DFT results

Compound & System & Theory & Result \\
\hline
transition state in the aqueous cleavage of the Si-H bond of Si(SiH3)2(OH)-H (a cluster model of silicon) by acid hydrolysis with H3O⁺ & 3 further explicit waters, etchant at 1 mol/L, direct path with no adduct; at this point: Si-O forms, Si-H breaks and 2 H transfers & ωB97M-V/SMD//B3LYP-D4 & Si-H Wiberg bond order (bond to the leaving group) 0.38; intrinsic atomic orbital charge on the central Si 0.90 e; intrinsic atomic orbital charge on the leaving H -0.25 e; Si-O Wiberg bond order (forming bond) 0.37 \\
second transition state in the aqueous cleavage of the Si-H bond of Si(SiH3)3-H (a cluster model of silicon) by F⁻ & 1 further explicit water, etchant at 1 mol/L, associative path; at this point: Si-H breaks and H transfer & ωB97M-V/SMD//B3LYP-D4 & Si-H Wiberg bond order (bond to the leaving group) 0.05; intrinsic atomic orbital charge on the central Si 0.52 e; intrinsic atomic orbital charge on the leaving H -0.14 e \\
transition state in the aqueous cleavage of the Si-H bond of Si(OH)-H on an edge of a ten-atom cage cut from silicon and capped with H, as on a (100) face (a cluster model of silicon) by acid hydrolysis with H3O⁺ & 3 further explicit waters, etchant at 1 mol/L, direct path with no adduct; at this point: Si-O forms, Si-H breaks and H transfer & ωB97M-V/SMD//B3LYP-D4 & Si-H Wiberg bond order (bond to the leaving group) 0.45; intrinsic atomic orbital charge on the central Si 0.92 e; intrinsic atomic orbital charge on the leaving H -0.27 e; Si-O Wiberg bond order (forming bond) 0.40 \\
first transition state in the aqueous cleavage of the Si-H bond of Si(SiH3)3-H (a cluster model of silicon) by HF & 6 further explicit waters, etchant at 1 mol/L, associative path; at this point: Si-F forms and 2 H transfers & ωB97M-V/SMD//B3LYP-D4 & Si-H Wiberg bond order (bond to the leaving group) 0.88; intrinsic atomic orbital charge on the central Si 0.33 e; intrinsic atomic orbital charge on the leaving H -0.16 e; Si-F Wiberg bond order (forming bond) 0.25 \\